Simulation summary

| crystal | space group | case | functional | remark | maximum host-atom displacement [angstrom] |
|---|---|---|---|---|---|
| AgPt4Ca | No. 216 | neutral interstitial H (H_i), 24-atom simulation cell | r2SCAN | - | 0.218 |
| V2HfCaO8 | No. 119 | neutral missing O atom (Va_O) (site 1 of 2), 36-atom simulation cell | r2SCAN | - | 0.284 |
| AuPd3Ca2Si4 | No. 115 | neutral interstitial C (C_i), 30-atom simulation cell | PBEsol | - | 0.590 |
| La4Ba2Sb3O2 | No. 139 | neutral interstitial B (B_i), 33-atom simulation cell | r2SCAN | - | 0.083 |
| PdPt4MnAs | No. 123 | neutral interstitial Pd (Pd_i), 28-atom simulation cell | r2SCAN | - | 0.113 |
| Ni4ZrHf2Si4 | No. 12 | neutral interstitial Si (Si_i), 33-atom simulation cell | r2SCAN | - | 1.075 |
| CdZn5SeTe5 | P3m1 | neutral Cu interstitial, 36-atom cell | r2SCAN | - | 0.206 |
| MnTiSc2Si2 | No. 115 | neutral interstitial H (H_i), 24-atom simulation cell | PBEsol | - | 0.070 |
| NbMoS2Se2 | Pmm2 | neutral H interstitial, 24-atom cell | r2SCAN+D3(BJ) | - | 0.055 |
| Al6InScN8 | No. 12 | neutral interstitial O (O_i), 32-atom simulation cell | r2SCAN | - | 0.554 |
| NbLaSr2N4 | No. 31 | neutral missing N atom (VN) (site 2 of 3), 32-atom simulation cell | r2SCAN | - | 0.196 |
| FeSr2As2O6 | No. 12 | neutral missing O atom (VO) (3-fold site), 33-atom simulation cell | PBEsol | - | 0.717 |
| Al4Ga2N3P3 | No. 8 | neutral missing Al atom (VAl) (site 2 of 4), 48-atom simulation cell | r2SCAN | - | 0.720 |
| Cd3Pb4S7 | No. 8 | neutral interstitial H (H_i), 42-atom simulation cell | r2SCAN | - | 0.355 |
| V3P | I-4 | neutral C interstitial, 32-atom cell | r2SCAN | - | 0.221 |
| Pb2Pu | No. 141 | neutral interstitial Pu (Pu_i), 24-atom simulation cell | PBEsol | doubtful: the result may have an error that comes from the set-up or the analysis | 1.113 |
| Pb3Zr5O | No. 193 | neutral antisite Pb on the Zr sublattice (PbZr) (17-fold site), 36-atom simulation cell | r2SCAN | - | 0.321 |
| BaAu4In6 | P-6m2 | neutral H interstitial, 33-atom cell | r2SCAN | - | 0.358 |
| Pb4Cd3SnSe8 | Pm | neutral Li interstitial, 32-atom cell | r2SCAN | - | 0.371 |
| InGa3P2As2 | Amm2 | neutral Li interstitial, 32-atom cell | r2SCAN | - | 0.092 |
| Sn4AuPd3Ba2 | No. 115 | neutral interstitial Pd (Pd_i), 30-atom simulation cell | r2SCAN | - | 0.391 |
| Sc8Se3S4 | C2/m | neutral Se interstitial, 30-atom cell | r2SCAN | - | 0.040 |
| Zn3MgSe3Te | No. 156 | neutral interstitial Mg (Mg_i), 32-atom simulation cell | HSE06 | - | 3.023 |
| InAl4N5 | Imm2 | neutral Al interstitial, 50-atom cell | r2SCAN | doubtful: the result may have an error that comes from the set-up or the analysis | 2.304 |